Calculated properties

crystal & space group & method & G [GPa] & Young's modulus E [GPa] & Poisson's ratio (μ) & ρ$_{calc}$ [g/cm³] & inverse volume compressibility [GPa] & universal anisotropy index A^U \\
\hline
La$_{2}$Ir$_{4}$Sn$_{3}$Ge & No. 115 & r2SCAN & 38.8 & 107 & 0.37 & 11.5 & 141 & 0.03 \\
Sc$_{2}$O$_{2}$Se & No. 164 & r2SCAN & 76.7 & 194 & 0.26 & 4.66 & 137 & 0.23 \\
B$_{4}$TeO$_{8}$ & No. 15 & r2SCAN & 110 & 260 & 0.19 & 4.41 & 135 & 0.35 \\
Ba2AuSi2 & C2/m & r2SCAN & 24.5 & 61.6 & 0.26 & 6.07 & 42.4 & 0.23 \\